| formula | space group | theory | result |
|---|---|---|---|
| HfCo₃Si₄ | Pm | DFT (PBEsol) | average DOS within approximately ±0.2 eV of the Fermi level 0.570 states/eV per atom |
| Ti₂Rh₂CoCuAl₂ | P-4m2 | DFT-LDA | average DOS within approximately ±0.2 eV of the Fermi level 0.741 states/eV per atom; spin polarisation near the Fermi level 9.97 %; modulus of rigidity (Hill average) 62.35 GPa; aggregate Young's modulus Y (VRH) 169.7 GPa; stiffness matrix element C11 320.1 GPa; stiffness matrix element C12 107.0 GPa |